Simulation summary

The (001) facet of eta-AuSn₄ (Ccce, #68) (film thickness 6.7 Å) was studied in PBEsol (remark: doubtful), where its near-Fermi-level density of states (DOS, window half-width ≈ 0.2 eV) equals 0.566 states/eV per atom. The (110) facet of zircon-type YVO₄ (film thickness 7.5 Å) was studied in PBEsol, where its CBM depth below vacuum equals 4.79 eV. The (11-20) surface of KNdO2 (R-3m) (7.2 Å film) was studied in PBE, where its surface energy σ equals 0.75 J m-2. The (101̄0) facet of NiPt (R3̄m, #166) (film thickness 5.5 Å) was studied in PBE, where its surface energy σ equals 1.89 J m-2. A sheet of LiO4Br was studied in HSE06, where its CBM depth below vacuum equals 4.19 eV. TiIrSi₂ (Pmc2₁, #26) was studied in r2SCAN (remark: doubtful: it includes the strain energy of another functional's geometry), where its formation enthalpy equals -0.55 eV per atom. Within HSE06@PBE, a sheet of Hf3S5Te (R3) (2 layers) (remark: doubtful) is found to have a CBM depth below vacuum of 4.62 eV. The point defect v(Zn)⁰ (site 1 of 2) in MgZn₅O₆ (P31m, #157) (36-atom cell, μ_i = μ_i(pure element)) was studied in MACE-MPA-0 (machine-learned potential), where its E_f equals 4.17 eV. double perovskite MgLa₂TiO₆ was studied in PBEsol, where its closest atom–atom distance equals 1.952 Å. Within r2SCAN, the (100) facet of ordered Si₀.₅Ge₀.₅ (Iba2, #45) (6.8 Å film with H-terminated surfaces) (remark: doubtful: it includes the strain energy of another functional's geometry) is found to have an E_surf with the bulk solid and H₂ molecules as reference states of 0.136 J m-2. The (110) facet of fcc Pd (film thickness 12.3 Å) was studied in LDA, where its calculated energy gap equals 0.00 eV. In experiments on bulk Pd (Fm-3m), the band gap is 0 eV (a metal, no gap). Within PBE, the (010) facet of ordered Ge₀.₅Si₀.₅O₂ (P2₁2₁2, #18) (film thickness 9.4 Å) is found to have a CBM depth below vacuum of 4.25 eV.